Computed values

Q: What does transition-state theory on rev-vdW-DF2//r2SCAN+rVV10 give for the reaction O-H* + Y(MeCp)3 → O-Y(MeCp)2* + MeCpH (Y(MeCp)3 = tris(methylcyclopentadienyl)yttrium) at a full inhibitor layer of butanethiol (bound by BuSH + OH* → C4H9S* + H2O; 3.3 per nm²), less one molecule per cell, on a-HfO2 with a surface OH coverage of 6.7 per nm² (1.19 nm² cell, gas at 10 Pa) (remark: not checked against measurements; an unconfirmed saddle; one patch of a glass that a learned potential made; the separated products may be too high; with estimated vibrations)?
A: The log10 of the net rate per site in s⁻¹ at 150 °C, ignoring competing reactions is 2.6, the log10 of the net rate per site in s⁻¹ at 250 °C, ignoring competing reactions is 1.6 and the log10 of the net rate per site in s⁻¹ at 350 °C, ignoring competing reactions is 0.9.

Task: estimate the transition-state theory on optB88-vdW//r2SCAN+rVV10 result for the reaction [C8H17S]* + Mo(CO)6 → [C8H17S]Mo(CO)5* + CO at a full inhibitor layer of 1-octanethiol (bound by OctSH → C8H17S* + ½ H2; 5.6 per nm²) on bare TiN(100) (1.78 nm² cell, gas at 10 Pa) (remark: not checked against measurements; from a constrained structure, not a true saddle; the final products' energy is unknown; with estimated vibrations).
Answer: log10 of the net rate per site in s⁻¹ at 150 °C, ignoring competing reactions -114.0, log10 of the net rate per site in s⁻¹ at 250 °C, ignoring competing reactions -92.6 and log10 of the net rate per site in s⁻¹ at 350 °C, ignoring competing reactions -78.0

Task: estimate the transition-state theory on HSE06-D3(BJ)//r2SCAN+rVV10 result for the reaction O-H* + MoO2(acac)2 → O-MoO2(acac)* + Hacac (MoO2(acac)2 = bis(acetylacetonato)dioxomolybdenum) at a full inhibitor layer of acetylacetone (enol) (bound by Hacac + OH* → C5H7O2* + H2O; 3.6 per nm²), less one molecule per cell, on a-Al2O3 with a surface OH coverage of 7.2 per nm² (1.11 nm² cell, gas at 10 Pa) (remark: not checked against measurements; crowded by its periodic images; from a constrained structure, not a true saddle; one patch of a glass that a learned potential made; the inhibitors move aside, over an unknown barrier; the slab has a lower form; the top may be a constrained point on the way into the layer; with estimated vibrations).
Answer: log10 of the net rate per site in s⁻¹ at 150 °C, ignoring competing reactions -6.2, log10 of the net rate per site in s⁻¹ at 250 °C, ignoring competing reactions -5.9 and log10 of the net rate per site in s⁻¹ at 350 °C, ignoring competing reactions -5.7

Q: What does transition-state theory on rev-vdW-DF2//r2SCAN+rVV10 give for the reaction [C5H14NSi]* + RuCpEt(CO)2 → Et* + [C5H14NSi]Ru(C5H5)(CO)2* (RuCpEt(CO)2 = dicarbonyl(cyclopentadienyl)(ethyl)ruthenium) at a full inhibitor layer of (dimethylamino)trimethylsilane (bound by SiMe3(NMe2) → SiC5H14N* + ½ H2; 1.9 per nm²) on clean (0001) surface of ruthenium (1.57 nm² cell, gas at 10 Pa) (remark: not checked against measurements; from a constrained structure, not a true saddle; the final products' energy is unknown; with estimated vibrations)?
A: The log10 of the net rate per site in s⁻¹ at 150 °C, ignoring competing reactions is -38.1, the log10 of the net rate per site in s⁻¹ at 250 °C, ignoring competing reactions is -31.4 and the log10 of the net rate per site in s⁻¹ at 350 °C, ignoring competing reactions is -26.8.

Task: estimate the transition-state theory on optB88-vdW//r2SCAN+rVV10 result for the reaction [C7H17NO2Si]H* + Ru(EtCp)2 → [C7H17NO2Si]Ru(EtCp)* + EtCpH (Ru(EtCp)2 = bis(ethylcyclopentadienyl)ruthenium) at a full inhibitor layer of (3-aminopropyl)triethoxysilane (bound by APTES + H* → SiC7H18NO2* + C2H6O; 0.7 per nm²) on model SiOCH: methylated a-SiO2, 2.8 Si-CH3 nm⁻², 1.4 OH nm⁻² (1.45 nm² cell, gas at 10 Pa) (remark: not checked against measurements; an unconfirmed saddle; one patch of a glass that a learned potential made; the separated products may be too high; the slab may have a lower form; with estimated vibrations).
Answer: log10 of the net rate per site in s⁻¹ at 150 °C, ignoring competing reactions -18.1, log10 of the net rate per site in s⁻¹ at 250 °C, ignoring competing reactions -13.8 and log10 of the net rate per site in s⁻¹ at 350 °C, ignoring competing reactions -10.9

Q: What does transition-state theory on HSE06-D3(BJ)//r2SCAN+rVV10 give for the reaction O-[C3H9Si]* + Ru(EtCp)2 → O-Ru(EtCp)* + [C3H9Si]EtCp (Ru(EtCp)2 = bis(ethylcyclopentadienyl)ruthenium) at a full inhibitor layer of (dimethylamino)trimethylsilane (bound by SiMe3(NMe2) + H* → SiC3H9* + C2H7N; 2.8 per nm²), less one molecule per cell, on (0001) surface of wurtzite CoO bearing 5.7 bridging OH groups per square nanometre, representing cobalt native oxide (1.40 nm² cell, gas at 10 Pa) (remark: not checked against measurements; a higher saddle may lie on the way; from a constrained structure, not a true saddle; with estimated vibrations)?
A: The log10 of the net rate per site in s⁻¹ at 150 °C, ignoring competing reactions is -43.8, the log10 of the net rate per site in s⁻¹ at 250 °C, ignoring competing reactions is -35.8 and the log10 of the net rate per site in s⁻¹ at 350 °C, ignoring competing reactions is -30.3.

Task: estimate the transition-state theory on r2SCAN+rVV10 result for the reaction Hf(OiPr)4 → Hf(OiPr)3* + OiPr* (Hf(OiPr)4 = tetraisopropoxohafnium) at a full inhibitor layer of aniline (bound by aniline → C6H6N* + ½ H2; 2.7 per nm²) on clean (110) surface of tungsten (1.48 nm² cell, gas at 10 Pa) (remark: not checked against measurements; the product can fall back, so it assumes a further step that takes 1 s; with estimated vibrations).
Answer: log10 of the net rate per site in s⁻¹ at 150 °C, ignoring competing reactions -9.4, log10 of the net rate per site in s⁻¹ at 250 °C, ignoring competing reactions -11.1 and log10 of the net rate per site in s⁻¹ at 350 °C, ignoring competing reactions -12.3

Q: What does transition-state theory on rev-vdW-DF2//r2SCAN+rVV10 give for the reaction [C6H6N]* + Cu(hfac)2 → hfac* + [C6H6N]Cu(hfac) (Cu(hfac)2 = bis(hexafluoroacetylacetonato)copper) at a full inhibitor layer of aniline (bound by aniline → C6H6N* + ½ H2; 5.4 per nm²), less one molecule per cell, on clean (111) surface of copper (1.48 nm² cell, gas at 10 Pa) (remark: not checked against measurements; a product has no bond to the surface, and might desorb; a surface atom is drawn up, over an unknown barrier; crowded by its periodic images; no saddle was found; the products lie above the transition state; with estimated vibrations)?
A: The log10 of the net rate per site in s⁻¹ at 150 °C, ignoring competing reactions is -21.2, the log10 of the net rate per site in s⁻¹ at 250 °C, ignoring competing reactions is -16.4 and the log10 of the net rate per site in s⁻¹ at 350 °C, ignoring competing reactions is -13.1.

Q: What does transition-state theory on r2SCAN+rVV10 give for the reaction [C6H5N]H* + Mo(MeCp)(CO)2(NO) → [C6H5N]Mo(CO)2(NO)* + MeCpH (Mo(MeCp)(CO)2(NO) = dicarbonyl(methylcyclopentadienyl)(nitrosyl)molybdenum) at a full inhibitor layer of aniline (bound by aniline → C6H6N* + ½ H2; 2.6 per nm²) on clean (110) surface of molybdenum (1.54 nm² cell, gas at 10 Pa) (remark: not checked against measurements; an upper limit; from a constrained structure, not a true saddle; the final products' energy is unknown; the true top may be higher; with estimated vibrations)?
A: The log10 of the net rate per site in s⁻¹ at 150 °C, ignoring competing reactions is -29.1, the log10 of the net rate per site in s⁻¹ at 250 °C, ignoring competing reactions is -24.4 and the log10 of the net rate per site in s⁻¹ at 350 °C, ignoring competing reactions is -21.2.

Q: What does transition-state theory on r2SCAN+rVV10 give for the reaction N-H* + Hf(NMe2)4 → N-Hf(NMe2)3* + HNMe2 (Hf(NMe2)4 = tetrakis(dimethylamido)hafnium) on θ-TaN(0001) with every next-layer N site taken by NH (0.89 nm² cell, gas at 10 Pa) (remark: this method missed its lab check on sticking probabilities; a structure isn't fully relaxed; crowded by its periodic images; its electronic state is in doubt)?
A: The log10 of the net rate per site in s⁻¹ at 150 °C, ignoring competing reactions is -3.0, the log10 of the net rate per site in s⁻¹ at 250 °C, ignoring competing reactions is -3.8, the log10 of the net rate per site in s⁻¹ at 350 °C, ignoring competing reactions is -4.3 and the log10 of the net rate per site in s⁻¹ at 450 °C, ignoring competing reactions is -4.7.